First-principles data

MS-B86bl gives MgYCuP2 (P3m1) a directionally averaged hole effective mass (harmonic mean) of 0.264 mₑ.

WC gives NaSrZnBi (F-43m, #216) (remark: doubtful: the gap is so narrow that the bands may be inverted) a directionally averaged hole effective mass (harmonic mean) of 0.205 mₑ.

AK13 gives Rb2ZrI6 (Fm-3m) (remark: doubtful) a directionally averaged hole effective mass (harmonic mean) of 1.389 mₑ.

r2SCAN gives Sr4SeSTe2 (Pmm2) a directionally averaged hole effective mass (harmonic mean) of 0.461 mₑ.

GLLB-SC predicts that Ti2Ru3Sb2 (R3m, #160) has a directionally averaged hole effective mass (harmonic mean) of 0.624 mₑ.

HSE06 predicts that CuCNSe (R3m, #160) has a directionally averaged hole effective mass (harmonic mean) of 0.534 mₑ.

r2SCAN gives ordered SnPbS0.5Se0.5Te (R3m, #160) (superlattice period 2 + 2) a directionally averaged hole effective mass (harmonic mean) of 0.113 mₑ.

LDA gives ordered Cd0.5Zn0.25Hg0.25S (Pc, #7) (superlattice period 2 + 2) a directionally averaged hole effective mass (harmonic mean) of 0.249 mₑ.

r2SCAN gives CsLuTe2 (R-3m, #166) a directionally averaged hole effective mass (harmonic mean) of 0.344 mₑ.

PBEsol predicts that ordered Cs0.5Rb0.5AgCdSe2 (P-4m2, #115) (superlattice period 2 + 2) has a directionally averaged hole effective mass (harmonic mean) of 0.658 mₑ.

r2SCAN gives BaHOCl (P63mc, #186) (remark: doubtful) a directionally averaged hole effective mass (harmonic mean) of 3.870 mₑ.

PBEsol predicts that Mg3Cd3SeSTe4 (Cm) (1 + 1 superlattice) has a directionally averaged hole effective mass (harmonic mean) of 0.287 mₑ.

PBEsol predicts that LiHg2InSe2S2 (P-4) (2 + 2 superlattice) has a directionally averaged hole effective mass (harmonic mean) of 0.262 mₑ.

PBEsol gives La2SeSF2 (P4mm) (1 + 1 superlattice) a directionally averaged hole effective mass (harmonic mean) of 0.518 mₑ.

LMBJ predicts that Li3AgH4Se2S2 (P1) (1 + 1 superlattice) (remark: doubtful) has a directionally averaged hole effective mass (harmonic mean) of 1.335 mₑ.

HLE17 predicts that ordered ZnSe0.25Te0.75 (R3m, #160) has a directionally averaged hole effective mass (harmonic mean) of 0.309 mₑ.

r2SCAN gives CsGdSeS (P2/m) (1 + 1 superlattice) a directionally averaged hole effective mass (harmonic mean) of 0.469 mₑ and a highest spin moment of any atom of 6.770 μ_B.

PBEsol gives beta-cristobalite silicon(IV) oxide (I-42d, #122) (remark: doubtful: two programs disagree under PBEsol) a directionally averaged hole effective mass (harmonic mean) of 3.140 mₑ.

PBEsol predicts that CsRbHfF4Br2 (P2/m) (2 + 2 superlattice) (remark: doubtful) has a directionally averaged hole effective mass (harmonic mean) of 4.585 mₑ.

PBEsol predicts that ordered LiTa0.5Nb0.5FeSn (P-4m2, #115) (superlattice period 1 + 1) has a directionally averaged hole effective mass (harmonic mean) of 0.928 mₑ.

PBEsol gives Al2S2Te (I41md, #109) a directionally averaged hole effective mass (harmonic mean) of 1.724 mₑ, a modulus of rigidity (Hill average) of 20.11 GPa, a VRH-averaged elastic modulus E of 48.66 GPa, an elastic modulus C11 of 60.57 GPa, an elastic modulus C12 of 9.24 GPa and an elastic modulus C13 of 15.00 GPa.

SCAN+rVV10 predicts that chalcopyrite magnesium silicon arsenide has a directionally averaged hole effective mass (harmonic mean) of 0.263 mₑ.

PBEsol gives ordered CuCNSe0.5S0.5 (Pc, #7) (superlattice period 2 + 2) a directionally averaged hole effective mass (harmonic mean) of 0.557 mₑ, a modulus of rigidity (Hill average) of 16.40 GPa, a VRH-averaged elastic modulus E of 44.51 GPa, a Voigt-Reuss-Hill Poisson ratio ν_VRH of 0.357, a longitudinal wave speed cL in a polycrystal of 4.667 km s⁻¹ and a shear sound speed (polycrystalline) of 2.203 km s⁻¹.

r2SCAN predicts that ordered CsAuTe0.5Se0.5 (Amm2, #38) (superlattice period 1 + 1) has a directionally averaged hole effective mass (harmonic mean) of 0.753 mₑ.

PBEsol predicts that LiCuAl2Se4 (I-4, #82) has a directionally averaged hole effective mass (harmonic mean) of 0.580 mₑ.

r2SCAN gives KInAs (C2/m, #12) a directionally averaged hole effective mass (harmonic mean) of 0.732 mₑ.

HSE06+D3 gives YLuH2ClI3 (P3m1, #156) (superlattice period 1 + 1) a directionally averaged hole effective mass (harmonic mean) of 1.236 mₑ.

AM05 predicts that ordered CuAl0.5Ga0.5O2 (P2/m, #10) (superlattice period 1 + 1) (remark: doubtful) has a directionally averaged hole effective mass (harmonic mean) of 1.155 mₑ.

r2SCAN gives ScN (scandium(III) nitride) (P42/mnm, #136) a directionally averaged hole effective mass (harmonic mean) of 1.842 mₑ and a 50th-percentile optical transition energy of 6.191 eV.

r2SCAN+rVV10 gives CaPbTl2Se2Br2 (R3m, #160) (superlattice period 2 + 2) a directionally averaged hole effective mass (harmonic mean) of 0.684 mₑ.

PBEsol gives Sr2GaNbO6 (Fm-3m) a directionally averaged hole effective mass (harmonic mean) of 1.180 mₑ.

r2SCAN predicts that Sr2CaMgPb2 (P21/c, #14) (superlattice period 2 + 2) (remark: doubtful: the gap is so narrow that the bands may be inverted) has a directionally averaged hole effective mass (harmonic mean) of 0.172 mₑ.